Calculated properties

r²SCAN gives orthorhombic BaYCuS$_{3}$ (Cmcm) a mean Ba on-site force constant of 66 N/m, a mean Y on-site force constant of 137 N/m, a mean Cu on-site force constant of 59 N/m and a mean S on-site force constant of 107 N/m.
r2SCAN+U+rVV10 predicts that rhombohedral CaMn$_{3}$Cl$_{8}$ (R$\bar{3}$m) has a mean Ca on-site force constant of 113 N/m, a mean Mn on-site force constant of 85 N/m and a mean Cl on-site force constant of 70 N/m.
r2SCAN+rVV10 predicts that orthorhombic Sc$_{2}$TeS$_{2}$ (Immm) has a mean Sc on-site force constant of 123 N/m, a mean Te on-site force constant of 90 N/m and a mean S on-site force constant of 123 N/m.
r2SCAN+U gives tetragonal NiIrSbO$_{6}$ (P4$_{2}$nm) a mean Ni on-site force constant of 233 N/m, a mean Ir on-site force constant of 715 N/m, a mean Sb on-site force constant of 477 N/m and a mean O on-site force constant of 257 N/m.
r2SCAN+U predicts that rhombohedral Ni$_{2}$CoTeO$_{6}$ (R3) has a mean Ni on-site force constant of 208 N/m, a mean Co on-site force constant of 160 N/m, a mean Te on-site force constant of 693 N/m and a mean O on-site force constant of 225 N/m.
r²SCAN gives PtAs2 (Pa-3) a mean Pt on-site force constant of 274 N/m and a mean As on-site force constant of 224 N/m.
r²SCAN predicts that CuCdVO4 (Cmcm) has a mean Cu on-site force constant of 98 N/m, a mean Cd on-site force constant of 132 N/m, a mean V on-site force constant of 690 N/m and a mean O on-site force constant of 214 N/m.
r²SCAN predicts that Eu3GaO6 (Cmc21) has a mean Eu on-site force constant of 212 N/m, a mean Ga on-site force constant of 347 N/m and a mean O on-site force constant of 162 N/m.
r2SCAN+rVV10 predicts that Si2Se3S (Cm) has a mean Si on-site force constant of 273 N/m, a mean Se on-site force constant of 151 N/m and a mean S on-site force constant of 173 N/m.
r2SCAN+rVV10 gives monoclinic CaY$_{2}$Te$_{4}$ (P2/m) a mean Ca on-site force constant of 64 N/m, a mean Y on-site force constant of 102 N/m and a mean Te on-site force constant of 82 N/m.
r²SCAN predicts that orthorhombic SrGeO$_{3}$ (P2$_{1}$2$_{1}$2$_{1}$) has a mean Sr on-site force constant of 98 N/m, a mean Ge on-site force constant of 583 N/m and a mean O on-site force constant of 238 N/m.
r2SCAN+rVV10 predicts that hexagonal KSnSb (P6$_{3}$mc) has a mean K on-site force constant of 26 N/m, a mean Sn on-site force constant of 99 N/m and a mean Sb on-site force constant of 102 N/m.